At the PBE+D3(BJ) level, Mo3ReS8 [Imm2, no. 44] (uniaxial strain ε = -2.4% along [100]) shows a near-Fermi-level density of states (DOS, window half-width ≈ 0.4 eV) of 0.220 states/eV per atom, an E_strain of 6.119 meV/atom and a σ_uniaxial (tensile > 0) of -4.961 GPa.
At the LDA level, NaCoZr2H11 [C2/m, no. 12] shows a near-Fermi-level density of states (DOS, window half-width ≈ 0.4 eV) of 0.145 states/eV per atom.
At the PBE level, NbMoCN [P3m1, no. 156] (ordered P3m1 structure with 25% unlike-atom pairs) shows a near-Fermi-level density of states (DOS, window half-width ≈ 0.4 eV) of 0.366 states/eV per atom.
According to LDA, Ni4SiGe3 [Pmn21] (+2% uniaxial strain along [001]) has a near-Fermi-level density of states (DOS, window half-width ≈ 0.4 eV) of 0.300 states/eV per atom, an E_strain of 2.306 meV/atom and a σ_uniaxial (tensile > 0) of 2.752 GPa.